Calculated properties

| Crystal | Case | Functional | Remark | Result |
|---|---|---|---|---|
| SiF$_3$ adsorbed on Ir(211) already carrying 16.4 Si adatoms per square nanometre | supercell area of 1.09 nm² | rev-vdW-DF2 | the surface itself rearranges; the layer rearranges into a lower form than its reference; the layer is metastable | net Bader charge on the adsorbate -0.20 e; work function change on adsorption 0.24 eV; highest harmonic wavenumber of the adsorbate 907 cm-1 |
| Ti(CH2)(CH3)Cp2 adsorbed on Si-terminated C49-TiSi2(021) (axes a < c < b) | - | rev-vdW-DF2 | - | net Bader charge on the adsorbate -0.66 e; work function change on adsorption (one adsorbate per 1.9 nm²) -0.84 eV; highest harmonic wavenumber of the adsorbate 3162 cm-1 |